Simulation summary

Formula & Symmetry & Case & Method & Result \\
\hline
Ti4V3MoN4 & Pmm2 & +3% biaxial strain in the (010) plane, other dimensions held & PBEsol & mean distance to the nearest neighbour 1.998 Å; shortest distance from N to its first shell of neighbours 1.950 Å; longest distance from N to its first shell of neighbours 2.098 Å \\
Zn$_{2}$HgSeTe$_{2}$ & I-4m2 & at the lattice parameters of Cd$_{2}$HgSeTe$_{2}$ & PBEsol & mean distance to the nearest neighbour 2.717 Å; mean distance from the Zn site to its 4 nearest neighbours 2.690 Å \\
alpha-lithium aluminate & - & +2.4% [1-100] uniaxial strain, lateral dimensions fixed & PBE & mean distance to the nearest neighbour 1.987 Å; shortest distance from Al to its first shell of neighbours 1.936 Å; longest distance from Al to its first shell of neighbours 1.965 Å \\
Ge4SSeTe2 & - & sheet, +1% biaxial strain in its plane & rev-vdW-DF2 & mean distance to the nearest neighbour 2.598 Å; height between the outermost atoms 8.704 Å; shortest distance from Ge to its first shell of neighbours 2.417 Å; longest distance from Ge to its first shell of neighbours 2.789 Å \\